We ran DFT (r2SCAN) on Co1 Mn2 Pd3 Pt2 (Amm2) (pressure: 20 GPa) and found that its magnetic moment is 1.38 μB per atom.
We ran rev-vdW-DF2 on Nb3 Te2 (I4/mmm) (+1.5% strain applied along the [110] axis) and found that its density of states within about 0.2 eV of the Fermi level is 0.521 states/eV per atom, its energy relative to the unstrained cell is 2.856 meV/atom and its uniaxial stress, positive in tension is 2.780 GPa.
We ran GW (G0W0 from r2SCAN) on C<sub>18</sub>H<sub>12</sub>IN<sub>3</sub>O<sub>3</sub> (P-1) and found that its calculated smallest direct gap is 4.159 eV.
When Ge6 H22 N2 O6 P2 (P2<sub>1</sub>/c) is calculated with rVV10 (remark: without LO-TO splitting), the highest zone-center phonon is 3613 cm⁻¹.
We ran DFT (PBEsol) on Al1 Na1 S2 (R3m) and found that its refractive index at 193 nm is 2.413, its extinction coefficient at 193 nm is 1.744, its long-wavelength refractive index (mean over directions) is 2.256 and its birefringence (extraordinary less ordinary index) is -0.258.
When Ge4 La3 Pd2 (C2/m) (+0.5% strain applied along the [010] axis) is calculated with MVS, the calculated band gap is 0.00 eV.
When C1 Ge4 Si1 Sn4 (P1) (pressure: 2 GPa) is calculated with DFT (r2SCAN), the longest distance from C to its first shell of neighbours is 1.887 Å and the change in volume is -2.622 %.
We ran DFT (r2SCAN) on Li1 Nb1 Te2 (P6<sub>3</sub>/mmc) and found that its lowest optical phonon at the zone centre (negative if imaginary) is 35.45 cm⁻¹.
We ran DFT (PBEsol) on Al10 Co2 Nb1 Ta1 Ti2 (I4/mmm) and found that its bulk modulus is 136 GPa.
We ran TASK on Re1 Ta1 Te4 (Amm2) and found that its reflectance at 589 nm is 37.91 %, its refractive index at 589 nm is 3.976, its extinction coefficient at 589 nm is 0.924, its refractive index at 193 nm is 1.702 and its extinction coefficient at 193 nm is 2.196.
We ran DFT (r2SCAN) on Co1 O4 V1 (Cmmm) ((100)-plane biaxial strain: -1%) and found that its longest distance from O to its first shell of neighbours is 1.869 Å and its strain normal to the (100) plane is 0.396 %.
When Ga2 N7 Sc3 Y2 (R3m) is calculated with MACE-MPA-0 (machine-learned potential), the shear modulus (Hill average) is 83.72 GPa, the Young's modulus (Hill average) is 216.6 GPa, the elastic constant C11 is 316.4 GPa, the elastic constant C12 is 121.1 GPa, the elastic constant C13 is 85.65 GPa and the elastic constant C33 is 358.8 GPa.
We ran MACE-MPA-0 (machine-learned potential) on TaRhAu (I4mm) and found that its volume is 16.5 Å³ per atom.
We ran hybrid DFT (HSE06) on PbHg3SeTe3 (Pmm2) and found that its calculated smallest direct gap is 1.367 eV.
We ran hybrid DFT (HSE06) on C4 Cr1 Hf1 Ta2 (C2/m) and found that its calculated band gap is 0.00 eV.
We ran DFT (PBEsol) on niobium hemicarbide (P-3m1) and found that its volume is 13.8 Å³ per atom.
When Cu2 Se4 Tl2 Zr1 (C2/m) ((001)-plane biaxial strain: +1%) is calculated with DFT (PBEsol), the energy relative to the unstrained cell is 1.008 meV/atom and the mean in-plane stress, positive in tension is 0.792 GPa.
We ran WC on Al4 Co1 Rh2 (P4/mmm) and found that its formation energy is -0.75 eV per atom.
When Ni5 Ti1 (Cmmm) is calculated with DFT (r2SCAN), the formation energy is -0.26 eV per atom.
We ran DFT (LDA) on Hg3 Se2 Te2 Zn1 (R3m) and found that its volume is 28.7 Å³ per atom.
When InAl3AsSb3 (Pmm2) is calculated with r2SCANh, the calculated smallest direct gap is 1.412 eV.
We ran r2SCAN+rVV10 on S3 Sb4 (R-3m) ((0001)-plane biaxial strain: +2%) and found that its energy relative to the unstrained cell is 5.172 meV/atom and its mean in-plane stress, positive in tension is 1.630 GPa.
We ran DFT (PBEsol) on Co2 Ta1 (Fd-3m) (-4.5% [111] uniaxial strain, lateral dimensions fixed) and found that its magnetic moment is 0.15 μB per atom.
When Au1 Cl4 Na5 (C2/m) is calculated with HSE03, the calculated band gap is 3.10 eV.
When inverse Heusler Mn<sub>2</sub>CoGe (F-43m) is calculated with DFT (LDA), the density of states within about 0.2 eV of the Fermi level is 0.849 states/eV per atom, the mean Fermi velocity is 1.275 10⁵ m/s, the spin polarisation near the Fermi level is 92.27 %, the largest spin moment on one atom is 2.469 μB, the magnetocrystalline anisotropy (positive for an easy axis) is 0.000 meV/atom and the magnetocrystalline anisotropy per volume (positive for an easy axis) is 0.000 MJ/m³.
When C1 Cl1 Sb1 (I4mm) is calculated with HSE06+D3, the volume is 41.8 Å³ per atom.
When Cs2 F6 Pb1 (Fm-3m) is calculated with SevenNet-l3i5 (machine-learned potential), the longitudinal speed of sound in a polycrystal is 2.054 km/s, the transverse speed of sound in a polycrystal is 1.010 km/s and the elastic Debye temperature is 118.2 K.
When Hf1 Ni4 S4 (I-42m) is calculated with PBEsol+DMFT, the largest lasting moment of a d shell in the paramagnet is 0.512 μB, the largest instantaneous moment of a d shell is 1.055 μB and the mass enhancement of the quasiparticles is 2.861.
We ran PET-MAD-S 1.6+D3(BJ) (machine-learned potential) on corundum-type diindium trioxide (R-3c) (-3% strain applied along the [1-100] axis) and found that its energy relative to the unstrained cell is 7.414 meV/atom and its uniaxial stress, positive in tension is -6.179 GPa.
When alpha-V2O5 (Pmmn) is calculated with r2SCAN+D3(BJ), the electron effective mass is 2.74 electron masses.
When Al1 Cu4 Ni2 (R3m) ((0001)-plane biaxial strain: -2.4%, cell clamped out of plane) is calculated with DFT (r2SCAN), the density of states within about 0.2 eV of the Fermi level is 0.560 states/eV per atom.
We ran hybrid DFT (HSE06) on LaCdGa (P63/mmc) and found that its formation energy is -0.58 eV per atom.